## gaseous Se(OiPr)2, name: diisopropoxoselenium
ωB97M-V//ωB97X-D3(BJ) results
remark: not checked against measurements
vertical IE: 8.37 eV
first adiabatic ionization energy: 7.83 eV
AEA: 0.80 eV

## amorphous Ga<sub>2</sub>O<sub>3</sub>, O atom (of a hydroxyl; neighbours Ga at 1.89 Å (which has 4 O), Ga at 2.05 Å (5 O); H at 0.985 Å; 0.99 Å from the defect) at interstitial H (charge -1; as a hydroxyl; nearest metals Ga at 2.3 Å, Ga at 2.3 Å, Ga at 2.4 Å, Ga at 2.5 Å and Ga at 2.9 Å)
HSE06 on r2SCAN geometries results
remark: such values missed their lab check; a learned potential made the glass; metals trap two of the electrons; includes a lasting rearrangement of the glass; the sign means little, as η is near 1
¹⁷O quadrupole coupling C_Q (eQV_zz/h): 5.55 MHz
quadrupole asymmetry parameter η: 0.81

## Pt(111) with P at the transition state for inward diffusion, P areal density 2.1 nm⁻², path endpoints: lowest-energy sites on the surface and up to 2.15 Å below it
rev-vdW-DF2 results
remark: the highest saddle may be that of a move along the surface
vibrational wavenumber of P in the frozen host (lower of two modes normal to the path): 360 cm-1
P vibrational frequency (higher of two transverse modes, frozen lattice): 493 cm-1

## BAs (F-43m) at 3.12% C occupancy of the As site (1.1×10²¹ C atoms per cm³), periodically doped with neutral impurities, r2SCAN cell parameters from before doping, excluding SOC
r2SCAN results
remark: the same calculation in HSE06 missed its lab check
optical effective mass m*<sub>opt</sub> (undoped host, rigid bands, same hole concentration): 0.347 m0
unscreened ħω_p (undoped host, rigid bands, same hole concentration): 2.13 eV

## reaction Ti(N(CH3)2)2Cl2* + H* → Ti(N(CH3)2)Cl2* + HN(CH3)2* on Si/Ti-terminated C54-TiSi2(131) (axes a < b < c)
RPBE//rev-vdW-DF2 results
activation barrier from reactants adsorbed at infinite separation: 1.08 eV

## WSe<sub>2</sub> (2H, freestanding monolayer, 2% biaxial tension) with P in place of one Se atom
r2SCAN+rVV10 results
most stable charge state for E<sub>F</sub> at midgap: -1 e

## zirconium disilicide (ZrSi<sub>2</sub>) (space group No. 63), substitutional Mo on the Si site (MoSi), most stable of the symmetry-inequivalent sites
r2SCAN results
remark: not checked against measurements
Mo impurity formation energy, referenced to bulk Mo and bulk Si: 1.81 eV

## amorphous oxide of Ga and Zn in the atomic ratio 1:2, O atom (bonded to 1 Ga and 3 Zn; 2.92 Å from the defect) at an O vacancy (charge 0; the missing O was bonded to 4 Zn; nearest metals Zn at 1.7 Å, Zn at 1.8 Å, Zn at 2.0 Å, Zn at 3.1 Å and Zn at 3.3 Å)
r2SCAN results
remark: not checked against measurements; a learned potential made the glass; with the core hole its sign may differ
initial-state O 1s binding energy relative to the average for oxygen in the defect-free film: 0.42 eV
O 1s binding energy shift in the initial-state approximation, relative to the same atom without the defect: -0.22 eV

## platinum dialuminide (PtAl<sub>2</sub>) (space group No. 225), substitutional Fe on the Pt site (FePt)
optB86b-vdW on r2SCAN geometries results
remark: not checked against measurements
Fe impurity formation energy, referenced to bulk Fe and bulk Pt: 2.54 eV

## gaseous Ga(vinyl)3, name: trivinylgallium
binary-encounter-Bethe (BEB) theory on Hartree-Fock orbitals with an ωB97M-V threshold results
remark: this method missed its lab check
maximum total electron ionization cross section σ<sub>max</sub>: 17.9 Å²

## aqueous-phase reaction of Si(OH)F<sub>2</sub>-OH with F⁻ that breaks the Si–O bond, associative alternative to the lowest reaction path identified, at 1 M etchant with 3 more explicit waters
PBE0-D3(BJ)/SMD//B3LYP-D4 results
remark: this method missed its lab check
activation free energy at 25 °C (largest rise from the reactants or any earlier minimum): 76.8 kJ/mol

## CH<sub>3</sub>CH(CH<sub>3</sub>)CH<sub>3</sub>(ads) → CH<sub>3</sub>CH(CH<sub>2</sub>)CH<sub>3</sub>(ads) + H(ads) on Al/Cu-terminated θ-CuAl<sub>2</sub>(101)
harmonic transition-state theory on r2SCAN+rVV10//rev-vdW-DF2 results
remark: the same calculation in rev-vdW-DF2 missed its lab check on barriers
log10 k<sub>fwd</sub> (s⁻¹) at 200 °C: -2.5
log10 k<sub>fwd</sub> (s⁻¹) at 300 °C: 0.0
log10 k<sub>fwd</sub> (s⁻¹) at 400 °C: 1.8
log10 of the reverse rate coefficient in s⁻¹ per surface site at 300 °C, for unit coverages of the reacting species: -0.2
base-10 logarithm of the reactive sticking coefficient at 300 °C: -12.3

## zinc-blende SiGe (space group No. 216), vacancy–B complex (VSi–BSi), ordered compound, not a random alloy, M<sub>tot</sub>(q = +1) = 0 μB, M<sub>tot</sub>(q = 0) = 1 μB
HSE06 results
remark: the same atoms are lower as another defect
ΔQ in the one-dimensional configuration coordinate diagram (+1/0): 3.73 amu^½ Å
maximum displacement of any atom between the q = +1 and q = 0 geometries: 0.25 angstrom

## atomic hydrogen adsorbed on the Si-terminated (111) surface of NiSi<sub>2</sub> with 6.9 preadsorbed iodine atoms per nm², 1.15 nm² of surface per periodic cell
rev-vdW-DF2 results
net Bader charge of the adsorbate: -0.58 e
adsorption-induced work function change: -0.01 eV
highest-frequency harmonic mode of the adsorbate: 2048 cm-1

## cubic yttria (space group No. 206), substitutional Ni on the Y site (NiY), charge -2, spin 1/2, on the Y site with 6 O at a mean 2.28 Å, about C1 symmetry, nucleus: O with 3 Y at 2.16 to 2.22 Å, 2.95 Å from the atom with the most spin
HSE06 results
local p-channel spin population (PAW-sphere projection): 0.008 electrons

## reaction Ni(CH3CH(CH2)CH3)Cl* → Ni(CH3C(CH2)CH3)Cl* + H* on Al-terminated NiAl(100)
rev-vdW-DF2 results
remark: the barrier may be too low, as DFT didn't follow the whole path
C-H bond length in the transition state (breaking bond): 1.63 angstrom
modulus of the imaginary harmonic frequency of the transition structure on a rigid slab: 775 cm-1
q<sub>Bader</sub>(ads) at the TS: -2.18 e
zero-point energy correction to the forward activation energy: -0.08 eV

## Si<sub>2</sub>H<sub>6</sub>* → 2 SiH<sub>3</sub>* reaction on silicon-terminated Mo<sub>3</sub>Si(110) carrying a 3.7 nm⁻² N(CH<sub>3</sub>)<sub>2</sub> precoverage, 1.35 nm² of surface per periodic cell
harmonic transition-state theory on rev-vdW-DF2 results
remark: this method missed its lab check on clean surfaces' barriers; the layer rearranges into a higher form than its reference, and a lower one may exist; an adsorbate has partly split; an adsorbed state may be short-lived; the search may have missed a lower arrangement of the layer
log10 k<sub>fwd</sub> (s⁻¹) at 200 °C: 10.1
log10 k<sub>fwd</sub> (s⁻¹) at 300 °C: 10.6
log10 k<sub>fwd</sub> (s⁻¹) at 400 °C: 10.9

## m-hafnia, Mg–In complex (MgHf–InHf), most stable configuration of each charge state
HSE06 results
remark: not checked against measurements
formation energy relative to the unstrained crystal at -1.5% hydrostatic volume strain, charge -1, Fermi energy at the valence band edge: 64 meV
formation energy relative to the unstrained crystal at +1.5% hydrostatic volume strain, charge -1, Fermi energy at the valence band edge: -30 meV
E<sub>form</sub>(ε<sub>biax</sub> = -2%) − E<sub>form</sub>(ε<sub>biax</sub> = 0), (001) plane, q = -1, E<sub>F</sub> = E<sub>V</sub>: 102 meV
E<sub>form</sub>(ε<sub>biax</sub> = +2%) − E<sub>form</sub>(ε<sub>biax</sub> = 0), (001) plane, q = -1, E<sub>F</sub> = E<sub>V</sub>: -144 meV
ΔE<sub>f</sub> (q = -1, E<sub>F</sub> = E<sub>VBM</sub>) at -1% strain under uniaxial stress along [100]: 81 meV
ΔE<sub>f</sub> (q = -1, E<sub>F</sub> = E<sub>VBM</sub>) at +1% strain under uniaxial stress along [100]: -77 meV

## purple plague (AuAl<sub>2</sub>) (space group No. 225), one P atom captured by the Au monovacancy, P coordinated by 8 Al
r2SCAN results
remark: not checked against measurements; the lowest interstitial has a host atom off its site, which may take a high barrier to reach; in the undisturbed crystal it would dissolve less, bind to vacancies more strongly and perhaps move faster
ZPE-uncorrected E<sub>bind</sub>(P_i–vacancy) with attraction taken as positive: 3.89 eV
binding energy E<sub>b</sub> between the vacancy and the P interstitial (zero-point vibrations included, positive if binding is favourable): 3.89 eV

## GeH<sub>4</sub> adsorbate on a clean In<sub>0.5</sub>Ga<sub>0.5</sub>As(110) substrate, intact molecule, surface coverage 0.69 nm^-2
r2SCAN+rVV10 results
remark: this method missed its lab check; the alloy is an ordered stand-in
adsorbate binding energy E<sub>b</sub> (more negative = stronger binding): -0.35 eV

## aluminum nitride (AlN), C–C complex (CN–CN), most stable configuration of each charge state
HSE06 results
remark: the spin is unsure; not checked against measurements
algebraically smallest eigenvalue of P<sub>ij</sub>, the elastic dipole tensor, in the +2 charge state with E<sub>F</sub> at the valence-band edge (positive if the crystal expands): 7.7 eV
elastic dipole tensor, middle principal component, q = +2, E<sub>F</sub> at VBM, positive if the defect expands the lattice: 12.5 eV
maximum eigenvalue of the elastic dipole tensor P<sub>ij</sub> for q = +2 and E<sub>F</sub> = E<sub>VBM</sub> (positive = expansive): 24.1 eV

## OH-covered bixbyite In<sub>2</sub>O<sub>3</sub>(111), bridging OH site density 3.4 per nm², reaction O-ZnMe* + H2O → O-Zn(OH)* + CH4 (co-reactant's ligand exchange; following O-H* + ZnMe2 → O-ZnMe* + CH4; the grafted Zn is bonded to one O and one OH of the surface), cell cross-section 1.78 nm² parallel to the surface
r2SCAN+rVV10 results
remark: not checked against measurements
adsorption energy before reaction (negative if bound): -1.12 eV
energy change on going from the separated reactants to the separated products: -0.48 eV
reaction energy ΔE, separated reactants → separated products, at the most favorable site found: -0.68 eV
energy change from separated reactants to products still adsorbed on the surface: -0.81 eV
desorption energy E<sub>des</sub> (gaseous product): 0.33 eV

## a 2-atom Zn cluster on bare InP(110), lowest form found, unreacted with the surface
PBEsol results
remark: the same calculation in r2SCAN+rVV10 missed its lab check
E<sub>f</sub>/atom, referenced to the bulk metal: 0.62 eV
cohesive energy per atom of the adsorbed cluster, including its bonding to the surface, vs. free atoms (positive = bound): 0.97 eV

## F on N's site with added H near the interface of Si3N4 on the polar faces of GaN, 1.2 Å into the GaN from interface 1, the Ga face, (0001), of GaN against Si3N4
HSE06 results
remark: one site in one model; a metastable level; includes a wider rearrangement of the stack; its rebonding leaves an atom further out short of a bond; this method missed its lab check
Fermi level position above the GaN VBM where the stable charge state changes between 0 and -1: 3.12 eV